DFT results

Q: What does r2SCAN meta-GGA give for Rb2KNbOF5 (space group I4mm)?
A: The occupation n_2p per O atom is 4.8, the centroid of the occupied O 2p PDOS (E_VBM = 0) is -4.73 eV, the occupation n_2p per F atom is 5.7 and the centroid of the occupied F 2p PDOS (E_VBM = 0) is -6.52 eV.

Q: What does r2SCAN meta-GGA give for Cs7Nb(SO4)6 (space group R-3)?
A: The occupation n_5p per Cs atom is 6.0, the centroid of the occupied Cs 5p PDOS (E_VBM = 0) is -5.76 eV, the occupation n_4d per Nb atom is 2.6, the centroid of the occupied Nb 4d PDOS (E_VBM = 0) is -4.79 eV, the occupation n_3p per S atom is 1.2 and the centroid of the occupied S 3p PDOS (E_VBM = 0) is -5.72 eV.

Task: estimate the r2SCAN+rVV10 result for Fr3OI (space group P63/mmc).
Answer: occupation n_2p per O atom 5.4, centroid of the occupied O 2p PDOS (E_VBM = 0) -0.15 eV, occupation n_5p per I atom 5.7 and centroid of the occupied I 5p PDOS (E_VBM = 0) -2.71 eV

Q: What does r2SCAN meta-GGA give for Ba3(BH4)3(BO3) (space group Cmc21)?
A: The occupation n_5p per Ba atom is 5.9, the centroid of the occupied Ba 5p PDOS (E_VBM = 0) is -10.99 eV, the occupation n_1s per H atom is 1.0, the centroid of the occupied H 1s PDOS (E_VBM = 0) is -3.46 eV, the occupation n_2p per B atom is 2.4 and the centroid of the occupied B 2p PDOS (E_VBM = 0) is -2.36 eV.

Task: estimate the r2SCAN meta-GGA result for MgSiB (space group R3m).
Answer: occupation n_3p per Si atom 3.0, EF-referenced center of mass of the occupied Si 3p partial DOS -4.36 eV, occupation n_2p per B atom 3.2 and EF-referenced center of mass of the occupied B 2p partial DOS -4.07 eV

Task: estimate the r2SCAN+rVV10 result for CsLiZrSe3 (space group P21/m).
Answer: occupation n_5p per Cs atom 6.0, centroid of the occupied Cs 5p PDOS (E_VBM = 0) -8.12 eV, occupation n_4d per Zr atom 2.6, occupation n_4p per Se atom 4.9 and centroid of the occupied Se 4p PDOS (E_VBM = 0) -1.84 eV

Q: What does r2SCAN meta-GGA give for Ti3VAl2C2 (space group P3m1)?
A: The occupation n_3d per Ti atom is 2.8, the EF-referenced center of mass of the occupied Ti 3d partial DOS is -2.27 eV, the occupation n_3d per V atom is 3.8, the EF-referenced center of mass of the occupied V 3d partial DOS is -2.33 eV, the occupation n_3p per Al atom is 2.3 and the EF-referenced center of mass of the occupied Al 3p partial DOS is -2.74 eV.

Task: estimate the r2SCAN meta-GGA result for Bi4TaO8Cl (space group P4/mmm).
Answer: occupation n_2p per O atom 5.0, centroid of the occupied O 2p PDOS (E_VBM = 0) -2.74 eV, occupation n_3p per Cl atom 5.6 and centroid of the occupied Cl 3p PDOS (E_VBM = 0) -2.67 eV

Q: What does r2SCAN meta-GGA give for BaCo2GeP (space group I4mm)?
A: The occupation n_4p per Ge atom is 3.3, the EF-referenced center of mass of the occupied Ge 4p partial DOS is -3.11 eV, the occupation n_3p per P atom is 4.0 and the EF-referenced center of mass of the occupied P 3p partial DOS is -4.41 eV.

Q: What does r2SCAN meta-GGA give for ScIn3F6 (space group Fmmm)?
A: The occupation n_3d per Sc atom is 1.0, the centroid of the occupied Sc 3d PDOS (E_VBM = 0) is -4.85 eV, the occupation n_5s per In atom is 1.7, the centroid of the occupied In 5s PDOS (E_VBM = 0) is -1.93 eV, the occupation n_5p per In atom is 0.5 and the centroid of the occupied In 5p PDOS (E_VBM = 0) is -3.81 eV.

Q: What does r2SCAN meta-GGA give for K3ScMo3O12 (space group Pca21)?
A: The occupation n_2p per O atom is 4.8 and the centroid of the occupied O 2p PDOS (E_VBM = 0) is -1.57 eV.

Q: What does r2SCAN meta-GGA give for V15MoFe4 (space group P4/mmm)?
A: The occupation n_3d per V atom is 4.0, the EF-referenced center of mass of the occupied V 3d partial DOS is -1.54 eV, the occupation n_4d per Mo atom is 5.5, the EF-referenced center of mass of the occupied Mo 4d partial DOS is -2.30 eV, the occupation n_3d per Fe atom is 6.8 and the EF-referenced center of mass of the occupied Fe 3d partial DOS is -2.37 eV.

Q: What does r2SCAN+rVV10 give for Ba2AsTe5 (space group Cm)?
A: The occupation n_5p per Ba atom is 6.0, the EF-referenced center of mass of the occupied Ba 5p partial DOS is -13.80 eV, the occupation n_4s per As atom is 1.9, the EF-referenced center of mass of the occupied As 4s partial DOS is -11.18 eV, the occupation n_4p per As atom is 3.2 and the EF-referenced center of mass of the occupied As 4p partial DOS is -3.97 eV.

Task: estimate the r2SCAN+U result for K2Co3(P2O7)2·2H2O (space group P21/c).
Answer: occupation n_3p per K atom 6.0, centroid of the occupied K 3p PDOS (E_VBM = 0) -11.96 eV, occupation n_3d per Co atom 7.2, centroid of the occupied Co 3d PDOS (E_VBM = 0) -2.26 eV, occupation n_1s per H atom 0.4 and centroid of the occupied H 1s PDOS (E_VBM = 0) -7.66 eV

Q: What does r2SCAN meta-GGA give for Hf2TiPdN (space group P4/mmm)?
A: The occupation n_5d per Hf atom is 2.8, the EF-referenced center of mass of the occupied Hf 5d partial DOS is -2.52 eV, the occupation n_3d per Ti atom is 2.7, the EF-referenced center of mass of the occupied Ti 3d partial DOS is -1.92 eV, the occupation n_4d per Pd atom is 9.1 and the EF-referenced center of mass of the occupied Pd 4d partial DOS is -3.46 eV.

Task: estimate the r2SCAN meta-GGA result for Pd3Bi2S2 (space group I213).
Answer: occupation n_3p per S atom 4.5 and EF-referenced center of mass of the occupied S 3p partial DOS -4.01 eV

Q: What does r2SCAN meta-GGA give for KGd(CO3)F2 (space group Fddd)?
A: The occupation n_3p per K atom is 6.0, the centroid of the occupied K 3p PDOS (E_VBM = 0) is -11.30 eV, the occupation n_5d per Gd atom is 1.1, the centroid of the occupied Gd 5d PDOS (E_VBM = 0) is -3.96 eV, the occupation n_4f per Gd atom is 7.1 and the centroid of the occupied Gd 4f PDOS (E_VBM = 0) is -2.52 eV.

Task: estimate the r2SCAN+rVV10 result for C13H20Br2N4Ni (space group P-1).
Answer: occupation n_2p per N atom 3.2, centroid of the occupied N 2p PDOS (E_VBM = 0) -5.35 eV, occupation n_1s per H atom 0.6, centroid of the occupied H 1s PDOS (E_VBM = 0) -5.22 eV, occupation n_3d per Ni atom 8.3 and centroid of the occupied Ni 3d PDOS (E_VBM = 0) -2.23 eV

Task: estimate the r2SCAN meta-GGA result for Ca2Pd3GeSi4 (space group P-4m2).
Answer: occupation n_3p per Si atom 3.0 and EF-referenced center of mass of the occupied Si 3p partial DOS -3.59 eV

Task: estimate the r2SCAN+rVV10 result for PbCeAg2Cl8 (space group P2/m).
Answer: occupation n_4f per Ce atom 1.0, centroid of the occupied Ce 4f PDOS (E_VBM = 0) -1.84 eV, occupation n_3p per Cl atom 5.4 and centroid of the occupied Cl 3p PDOS (E_VBM = 0) -2.86 eV

Q: What does r2SCAN meta-GGA give for ZrIr3B2 (space group P6/mmm)?
A: The occupation n_4d per Zr atom is 2.9, the EF-referenced center of mass of the occupied Zr 4d partial DOS is -2.82 eV, the occupation n_5d per Ir atom is 7.8, the EF-referenced center of mass of the occupied Ir 5d partial DOS is -4.17 eV, the occupation n_2p per B atom is 2.6 and the EF-referenced center of mass of the occupied B 2p partial DOS is -5.61 eV.

Q: What does r2SCAN meta-GGA give for Ca2YSn9 (space group P4/mmm)?
A: The occupation n_4d per Y atom is 2.2, the EF-referenced center of mass of the occupied Y 4d partial DOS is -2.91 eV, the occupation n_5s per Sn atom is 1.6, the EF-referenced center of mass of the occupied Sn 5s partial DOS is -7.06 eV, the occupation n_5p per Sn atom is 2.7 and the EF-referenced center of mass of the occupied Sn 5p partial DOS is -3.11 eV.

Task: estimate the r2SCAN meta-GGA result for BaLa(BO3)2 (space group C2/c).
Answer: occupation n_5p per Ba atom 5.9, EF-referenced center of mass of the occupied Ba 5p partial DOS -10.29 eV, occupation n_5d per La atom 1.1, EF-referenced center of mass of the occupied La 5d partial DOS -3.01 eV, occupation n_4f per La atom 0.2 and EF-referenced center of mass of the occupied La 4f partial DOS -1.92 eV

Task: estimate the r2SCAN+rVV10 result for Zr3TaS8 (space group R-3m).
Answer: occupation n_4d per Zr atom 2.7, occupation n_5d per Ta atom 3.6, occupation n_3p per S atom 4.5 and EF-referenced center of mass of the occupied S 3p partial DOS -3.66 eV